crystal  symmetry  theory  result
La2MgS4  Pnma, #62  r2SCAN+rVV10  root-mean-square displacement of La along one axis at 298 K 0.108 Å; root-mean-square displacement of Mg along one axis at 298 K 0.122 Å; root-mean-square displacement of S along one axis at 298 K 0.115 Å
DyRu2Ge2  I4/mmm, #139  r²SCAN  root-mean-square displacement of Dy along one axis at 298 K 0.091 Å; root-mean-square displacement of Ru along one axis at 298 K 0.067 Å; root-mean-square displacement of Ge along one axis at 298 K 0.070 Å
sulfur dichloride  P212121, #19  r2SCAN+rVV10  root-mean-square displacement of S along one axis at 298 K 0.174 Å; root-mean-square displacement of Cl along one axis at 298 K 0.192 Å
NiAl2GeO6  R3  r2SCAN+U  root-mean-square displacement of Ni along one axis at 298 K 0.057 Å; root-mean-square displacement of Al along one axis at 298 K 0.057 Å; root-mean-square displacement of Ge along one axis at 298 K 0.050 Å; root-mean-square displacement of O along one axis at 298 K 0.060 Å
Ca2SnBr6  P-31m, #162  r2SCAN+rVV10  root-mean-square displacement of Ca along one axis at 298 K 0.157 Å; root-mean-square displacement of Sn along one axis at 298 K 0.188 Å; root-mean-square displacement of Br along one axis at 298 K 0.176 Å
CaPt(BO3)2  R-3, #148  r²SCAN  root-mean-square displacement of Ca along one axis at 298 K 0.078 Å; root-mean-square displacement of Pt along one axis at 298 K 0.054 Å; root-mean-square displacement of B along one axis at 298 K 0.070 Å; root-mean-square displacement of O along one axis at 298 K 0.080 Å
ordered In0.25Al0.75Sb  P-43m, #215  r2SCAN+rVV10  root-mean-square displacement of In along one axis at 298 K 0.112 Å; root-mean-square displacement of Al along one axis at 298 K 0.107 Å; root-mean-square displacement of Sb along one axis at 298 K 0.101 Å
MgHg2  I4/mmm, #139  r²SCAN  root-mean-square displacement of Mg along one axis at 298 K 0.174 Å; root-mean-square displacement of Hg along one axis at 298 K 0.159 Å
triclinic CaGe2O5  -  r²SCAN  root-mean-square displacement of Ca along one axis at 298 K 0.083 Å; root-mean-square displacement of Ge along one axis at 298 K 0.058 Å; root-mean-square displacement of O along one axis at 298 K 0.077 Å
LiMnVO4  Cmcm, #63  r2SCAN+U  root-mean-square displacement of Li along one axis at 298 K 0.128 Å; root-mean-square displacement of Mn along one axis at 298 K 0.082 Å; root-mean-square displacement of V along one axis at 298 K 0.070 Å; root-mean-square displacement of O along one axis at 298 K 0.091 Å
P-copper(I) tetrathiomolybdate  -  r2SCAN+rVV10  root-mean-square displacement of Cu along one axis at 298 K 0.123 Å; root-mean-square displacement of Mo along one axis at 298 K 0.094 Å; root-mean-square displacement of S along one axis at 298 K 0.115 Å
hexagonal LiZnSb  P63mc  r²SCAN  root-mean-square displacement of Li along one axis at 298 K 0.194 Å; root-mean-square displacement of Zn along one axis at 298 K 0.115 Å; root-mean-square displacement of Sb along one axis at 298 K 0.096 Å
Rb2MnCl6  Fm-3m, #225  r2SCAN+U+rVV10  root-mean-square displacement of Rb along one axis at 298 K 0.152 Å; root-mean-square displacement of Mn along one axis at 298 K 0.117 Å; root-mean-square displacement of Cl along one axis at 298 K 0.147 Å
Ba2SrSeO6  Fm-3m  r²SCAN  root-mean-square displacement of Ba along one axis at 298 K 0.087 Å; root-mean-square displacement of Sr along one axis at 298 K 0.067 Å; root-mean-square displacement of Se along one axis at 298 K 0.057 Å; root-mean-square displacement of O along one axis at 298 K 0.102 Å
tetragonal magnesium cobalt hydride  -  r²SCAN  root-mean-square displacement of Mg along one axis at 298 K 0.093 Å; root-mean-square displacement of Co along one axis at 298 K 0.068 Å; root-mean-square displacement of H along one axis at 298 K 0.160 Å
MnCo2Al3  P4/mmm  r²SCAN  root-mean-square displacement of Mn along one axis at 298 K 0.064 Å; root-mean-square displacement of Co along one axis at 298 K 0.061 Å; root-mean-square displacement of Al along one axis at 298 K 0.065 Å
K2Ta4O11  R-3c, #167  r²SCAN  root-mean-square displacement of K along one axis at 298 K 0.098 Å; root-mean-square displacement of Ta along one axis at 298 K 0.067 Å; root-mean-square displacement of O along one axis at 298 K 0.082 Å
CuGeO3  C2/m  r2SCAN+rVV10  root-mean-square displacement of Cu along one axis at 298 K 0.082 Å; root-mean-square displacement of Ge along one axis at 298 K 0.075 Å; root-mean-square displacement of O along one axis at 298 K 0.088 Å
Ag4GeP10  R3m  r²SCAN  root-mean-square displacement of Ag along one axis at 298 K 0.112 Å; root-mean-square displacement of Ge along one axis at 298 K 0.102 Å; root-mean-square displacement of P along one axis at 298 K 0.091 Å
CsCl-type RuSi  Pm-3m  r²SCAN  root-mean-square displacement of Ru along one axis at 298 K 0.053 Å; root-mean-square displacement of Si along one axis at 298 K 0.063 Å
MoO(PO4)  Cc, #9  r2SCAN+U  root-mean-square displacement of Mo along one axis at 298 K 0.068 Å; root-mean-square displacement of P along one axis at 298 K 0.068 Å; root-mean-square displacement of O along one axis at 298 K 0.096 Å
Ac2SiI2  R-3m, #166  r2SCAN+rVV10  root-mean-square displacement of Ac along one axis at 298 K 0.097 Å; root-mean-square displacement of Si along one axis at 298 K 0.099 Å; root-mean-square displacement of I along one axis at 298 K 0.126 Å
AgHg2AlS4  I-42m, #121  r²SCAN  root-mean-square displacement of Ag along one axis at 298 K 0.186 Å; root-mean-square displacement of Hg along one axis at 298 K 0.183 Å; root-mean-square displacement of Al along one axis at 298 K 0.109 Å; root-mean-square displacement of S along one axis at 298 K 0.128 Å
NiPS  P213, #198  r²SCAN  root-mean-square displacement of Ni along one axis at 298 K 0.068 Å; root-mean-square displacement of P along one axis at 298 K 0.070 Å; root-mean-square displacement of S along one axis at 298 K 0.070 Å
K2PtAs2  Cmcm, #63  r2SCAN+rVV10  root-mean-square displacement of K along one axis at 298 K 0.158 Å; root-mean-square displacement of Pt along one axis at 298 K 0.143 Å; root-mean-square displacement of As along one axis at 298 K 0.133 Å
PbB2O3F2  P31m  r²SCAN  root-mean-square displacement of Pb along one axis at 298 K 0.089 Å; root-mean-square displacement of B along one axis at 298 K 0.072 Å; root-mean-square displacement of O along one axis at 298 K 0.080 Å; root-mean-square displacement of F along one axis at 298 K 0.091 Å
scheelite holmium orthovanadate  -  r²SCAN  root-mean-square displacement of Ho along one axis at 298 K 0.065 Å; root-mean-square displacement of V along one axis at 298 K 0.062 Å; root-mean-square displacement of O along one axis at 298 K 0.081 Å
SrCa2CuF8  P-1, #2  r²SCAN  root-mean-square displacement of Sr along one axis at 298 K 0.088 Å; root-mean-square displacement of Ca along one axis at 298 K 0.093 Å; root-mean-square displacement of Cu along one axis at 298 K 0.107 Å; root-mean-square displacement of F along one axis at 298 K 0.119 Å
HgCd2Te3  Cmc21, #36  r2SCAN+rVV10  root-mean-square displacement of Hg along one axis at 298 K 0.200 Å; root-mean-square displacement of Cd along one axis at 298 K 0.168 Å; root-mean-square displacement of Te along one axis at 298 K 0.146 Å
Sr2CaWO6  P21/c  r²SCAN  root-mean-square displacement of Sr along one axis at 298 K 0.090 Å; root-mean-square displacement of Ca along one axis at 298 K 0.072 Å; root-mean-square displacement of W along one axis at 298 K 0.059 Å; root-mean-square displacement of O along one axis at 298 K 0.094 Å
cadmium germanium nitride  I-42d, #122  r²SCAN  root-mean-square displacement of Cd along one axis at 298 K 0.079 Å; root-mean-square displacement of Ge along one axis at 298 K 0.058 Å; root-mean-square displacement of N along one axis at 298 K 0.071 Å
MnPO3F·2H2O  P-1, #2  r2SCAN+U+rVV10  root-mean-square displacement of Mn along one axis at 298 K 0.102 Å; root-mean-square displacement of H along one axis at 298 K 0.195 Å; root-mean-square displacement of P along one axis at 298 K 0.094 Å; root-mean-square displacement of O along one axis at 298 K 0.125 Å; root-mean-square displacement of F along one axis at 298 K 0.138 Å